First-principles data

r2SCAN+rVV10 shifted to the HSE06 gap run on ZnIn2Te3S (space group P1) finished: calculated energy difference ΔE (absorption onset minus band gap) = 0.07 eV, absorption threshold for vertical transitions at α = 10 μm⁻¹ = 2.50 eV, α_dir(589 nm) = 3.5 per μm, theoretical maximum power conversion efficiency of a 0.5 μm thick solar cell from direct absorption = 25.8 %